Calculated properties

| compound | system | theory | remark | result |
|---|---|---|---|---|
| gaseous Cu(hfac)⁺ | doublet, cation of: (hexafluoroacetylacetonato)copper | ωB97X-D3(BJ) | - | Hirshfeld charge of the copper atom 0.93 e; Hirshfeld charge on the hexafluoroacetylacetonato ligand 0.08 e; net Hirshfeld spin population at the Cu site 0.57; Hirshfeld spin population on the hexafluoroacetylacetonato ligand 0.43 |
| clean Ge-terminated Si(001)-(2×1) | reaction P (adatom) + Ge (top layer) → P (top layer) + Ge (adatom) (an adatom's exchange into the top layer), A = 2.36 nm² per surface cell | transition-state theory on RPBE//r2SCAN+rVV10 | not checked against measurements | log10 of k in 1/s for the activated step at a temperature of 400 °C 8.3; log10 of k in 1/s for the activated step at a temperature of 600 °C 9.3; log10 of k in 1/s for the activated step at a temperature of 800 °C 10.0; log10 of k in 1/s for the activated step at a temperature of 1000 °C 10.5 |
| Si(100)-(2×1), with one H on each dimer atom, carrying the product of MoO2Br2 → MoOBr2(H)* + O* (with what it took from the surface in brackets) | H2 adsorbed, A = 1.18 nm² per cell | transition-state theory on rev-vdW-DF2//r2SCAN+rVV10 | not checked against measurements | log10 of the molecular desorption rate constant in s⁻¹ at 150 °C 12.5; log10 of the molecular desorption rate constant in s⁻¹ at 250 °C 12.4; log10 of the molecular desorption rate constant in s⁻¹ at 350 °C 12.3; log10 of the molecular desorption rate constant in s⁻¹ at 450 °C 12.3 |
| H interstitial in amorphous In-Ga-Zn-O (In:Ga:Zn = 1:3:6) | 154-atom cell, configuration 8, Fermi energy at the conduction band edge, ½H₂ reference | HISS | a learned potential made the glass; the activation energy is too high, to judge by measurements | E_f + Em (lowest formation energy, long-range migration barrier), q = +1 0.86 eV |
| excess Al atom in non-crystalline TiO₂ | total charge +3, EF halfway between the band edges, sample mean over cells with the metal at each cell's lowest-energy site | r²SCAN | not checked against measurements; a learned potential made the glass | heat of solution relative to bulk Al -6.79 eV; formation energy with μ_Al set to the energy of an isolated Al atom -10.38 eV |
| vacuum-separated ZrO₂ (011) slab containing 8 cation layers and constructed from the monoclinic structure (space group P21/c) | H₂O coverage of 1 per 38 Å² on each side | r2SCAN+rVV10 | not checked against measurements | mean bond length in cation plane 1 from each surface, averaged over both sides 2.099 angstrom; mean bond length in cation plane 2 from each surface, averaged over both sides 2.140 angstrom; mean bond length in cation plane 3 from each surface, averaged over both sides 2.140 angstrom; mean bond length in cation plane 4 from each surface, averaged over both sides 2.141 angstrom |
| gaseous SnMe3(OAc)⁺ | doublet, cation of: (acetato)trimethyltin | ωB97X-D3(BJ) | - | smallest ∠(C–Sn–O) 80 degrees; widest C–Sn–O angle 141 degrees; bond angle ∠(O–Sn–O) 61 degrees |
| low-density non-crystalline InGaZnO₄ (mass density 5.24 g/cm³) | In atom (bonded to 5 O; 3.74 Å from the defect) at an O vacancy holding one H (charge +1; as H on metal; the missing O was bonded to 1 In, 1 Ga and 1 Zn; nearest metals In at 2.1 Å, Zn at 2.4 Å, Ga at 3.3 Å, In at 3.5 Å and Zn at 3.7 Å) | r²SCAN | such values missed their lab check, which had only other elements; a learned potential made the glass; includes a lasting rearrangement of the glass | C_Q (e²qQ/h) of ¹¹⁵In 255 MHz; quadrupolar asymmetry 0.19 |
| wurtzite ZnO co-doped with Li (16.7% of cation sites) and Sc (16.7% of cation sites) | zero stress, single Zn₃₂Li₈Sc₈O₄₈ SQS, monodomain state | r2SCAN+rVV10 | not checked against measurements | piezoelectric coefficient e33 2.29 C/m²; piezoelectric coefficient e31 -0.60 C/m²; piezoelectric coefficient e15 -0.42 C/m²; piezoelectric modulus e31,f of a laterally clamped film -2.33 C/m² |
| the gas-phase dissociative electron attachment e⁻ + TaF3Cl2 → TaF3Cl⁻ + Cl | - | r2SCAN-D4//ωB97X-D3(BJ) | not checked against measurements | 0 K thermochemical limit for the reaction 2.60 eV |
| the aqueous cleavage of the Ge-O bond of Ge(OH)F2-OGe(OH)3 (a cluster model of GeO2) by F⁻ | 3 further explicit waters, etchant at 1 mol/L, associative path | r2SCAN-D4/SMD//B3LYP-D4 | this method missed its lab check | ΔG‡ of TS4 (Ge–O bond scission) measured from the separated reactants at 25 °C -32.7 kJ mol⁻¹; Gibbs free energy change from the separated reactants to the product complex at 25 °C -50.4 kJ mol⁻¹ |
| adsorbate-free Mo(110) paired with AlN(0001) bearing one NH₂ or NH₃ on each surface Al atom in a 3:1 ratio | initial uptake of MoCl5 after the inhibitor bis(dimethylamino)dimethylsilane (100 Pa; a full layer wherever it stays), gas-phase precursor at a pressure of 10 Pa | transition-state theory on r2SCAN+rVV10 (no better than guessing on published processes) | this method missed its lab check on sticking probabilities; first steps on ideal surfaces, not a film's selectivity; this approach missed its lab check on selectivity; uptake on AlN may be too low; uptake on Mo(110) is rough | decadic logarithm of the uptake rate ratio r(Mo(110))/r(AlN) at 250 °C 3.2; decadic logarithm of the uptake rate ratio r(Mo(110))/r(AlN) at 400 °C 3.6; decadic logarithm of the uptake rate ratio r(Mo(110))/r(AlN) at 550 °C 3.8 |
| Si dangling bond (backed by two O and one Si) with added H near the interface of SiO2 on Si(111) | 1.4 angstroms inside the SiO₂ (amorphous) from interface 1 | r²SCAN | one site in one model; a lower structure may be missing; the same calculation in HSE06 missed its lab check | binding energy ΔEb at EF − EV(Si) = 0 (reference: H interstitial 9.0 Å into the Si, positive for a bound state) 2.23 eV; binding energy relative to interstitial H at a depth of 9.0 Å in the Si (positive if bound) with the Fermi level at Si midgap 2.93 eV; energy cost of moving the bound H to an interstitial site 9.0 Å into the Si when the Fermi level lies at the Si conduction band minimum (CBM) 2.96 eV |
| FE HfO₂(001) (Pca2_1) between Si-terminated WSi₂(001) plates with no voltage across them | 8 cation planes thick, tetragonal WSi2 strained to fit the film, abrupt single-domain model, polarization counted from cubic fluorite, at the interface that the polarization points away from | r2SCAN+rVV10 | not checked against measurements | surface density of contacts between the film's Hf and the electrode's Si 9.6 per nm²; shortest contact distance between film Hf and electrode Si atoms 2.75 angstrom; mean interfacial bond length between film Hf and electrode Si 3.10 angstrom; surface density of contacts between the film's Hf and the electrode's W 1.9 per nm²; shortest contact distance between film Hf and electrode W atoms 4.04 angstrom; mean interfacial bond length between film Hf and electrode W 4.04 angstrom |
| HCl-adsorbed β-Ga₂O₃(010) (rearranged, initially clean, 7.3 molecules/nm²) | reaction HCl(g) → HCl(surface, split or whole), surface area of 1.37 nm² per cell | rev-vdW-DF2//r2SCAN+rVV10 | not checked against measurements; a rebuilt layer, which a real surface needn't reach | mean energy change of the reaction on going from zero to this coverage -1.70 eV; average reaction energy from 5.1 per nm² to this coverage -1.16 eV |
| F⁻ formation from gaseous SiHF by electron-induced ion-pair dissociation, leaving SiH⁺ | - | CCSD(T)//ωB97X-D3(BJ) | not checked against measurements | 0 K thermochemical limit for the reaction 10.73 eV |
| Si dangling bond (backed by two O and one Si) with added OH near the interface of SiO2 on Si0.75Ge0.25(110) strained to Si | 1.4 angstroms inside the SiO₂ (amorphous) from interface 1 | HSE06 | one site in one model; the site was built around H, so may be tight; a lower structure may be missing; not checked against measurements | passivation reaction energy (negative if exothermic) exchanging atoms with O2 molecules and H2 molecules (Fermi level at mid-gap of Si0.75Ge0.25) -4.98 eV; passivation reaction energy (negative if exothermic) from H2O, releasing 1/2 H2 (Fermi level at mid-gap of Si0.75Ge0.25) -2.37 eV |
| a-In–Ga–Zn–O with cation ratio In:Ga:Zn = 1:3:2 | Ga atom (bonded to 4 O; to 6 O without the defect; 2.21 Å from the defect) at an O vacancy holding one H (charge -1; as H on metal; the missing O was bonded to 2 In, 1 Ga and 1 Zn; nearest metals In at 2.0 Å, In at 2.2 Å, Ga at 2.2 Å, Zn at 2.3 Å and Ga at 3.5 Å) | HSE06 on r2SCAN geometries | such values missed their lab check; a learned potential made the glass; metals trap two of the electrons, and in HSE06 such forms are almost never as stable as charge +1 | C_Q(⁷¹Ga) 32.1 MHz |
| strontium-doped HfO₂ in the polar Pca2_1 phase, Sr on 3.12% of cation sites with compensating V_O on 1.56% of O sites | (111) epitaxial film, biaxial strain of 0%, alloy modelled by one Hf₃₁SrO₆₃ SQS, spatially uniform switching where the spacer layers turn polar and the polar layers turn into spacers | r2SCAN+rVV10 | - | mean displacement of the anion sublattice relative to the cation sublattice 0.543 angstrom; path-averaged dynamical charge of the anion -1.95 e |
| thermal ALD of TiSi2 on Si-terminated C54-TiSi2(111) from Ti(N(CH3)2)2Cl2, then SiCl4, then H2 | doses: 10 Pa for 2 s then 100 Pa for 10 s then 100 Pa for 10 s, with 5 s purges | a mean-field microkinetic model on r2SCAN+rVV10//rev-vdW-DF2 (worse than guessing on published processes) | this model missed its lab check; growth from the precursor alone may be false; the model has no sink for the precursor's carbon, so any that stays limits growth; saturation is unsure, as dense layers rebuild the surface; no growth of TiSi2, with solid TiN favoured; that may be false, as this functional puts deposition too far uphill; the precursor alone deposits more if its residues can form a compound | net Si GPC at 400 °C 0.069 atoms/nm²; net Ti GPC at 400 °C 0.067 atoms/nm² |
| Σ29 (730)[001] symmetric tilt grain boundary in bcc Fe | - | r²SCAN | not checked against measurements; r2SCAN probably overstates its magnetism | work of separation, W_sep 3.49 J m-2 |
| a-In–Ga–Zn–O with cation ratio In:Ga:Zn = 5:1:6 | O atom (bonded to 1 In and 2 Zn; 3.60 Å from the defect) at interstitial H (charge -1; as a hydroxyl; nearest metals Zn at 2.1 Å, In at 2.4 Å, Zn at 2.5 Å, Zn at 2.6 Å and Zn at 2.9 Å) | HSE06 on r2SCAN geometries | such values missed their lab check; a learned potential made the glass; the structure isn't a minimum in HSE06; it may ionize in a larger cell; metals trap two of the electrons, and in HSE06 such forms are almost never as stable as charge +1; includes a lasting rearrangement of the glass; the sign means little, as η is near 1 | ¹⁷O quadrupolar coupling constant C_Q 4.31 MHz |
| Mo(110)/w-Al₀.₆₇Sc₀.₃₃N(0001)/Mo(110) capacitor in short circuit | 8 cation planes thick, ordered alloy with zigzag chains of the rarer cation, bcc Mo strained to fit the film, abrupt single-domain model, with 1 N added for each outermost cation at its top interface, polarized toward the top interface, at the interface that the polarization points away from | r2SCAN+rVV10 | not checked against measurements | interfacial separation (outermost film cations to first electrode plane) 2.56 angstrom; corrugation of the electrode plane nearest the film 0.28 angstrom; Bader charge summed over the near half of the electrode, per interface area 3.43 e/nm²; average Bader charge of the film's outermost N atoms -2.01 e; signed distance from the film's outermost cation plane to its outermost nitrogen atom (outward positive) 0.86 angstrom |
| bare Ru(0001) | ordered monolayer of the sulfonic acid C12H26O3S (R-SO3H → RSO3* + ½ H2, R = dodecyl), 3.97 molecules per nm², 1 per cell | rev-vdW-DF2 | - | count of tail torsion angles in the gauche state 0 per cell; average number of molecule–surface bonds 3 per molecule; average adsorbate–substrate bond length d(O–Ru) 2.22 angstrom |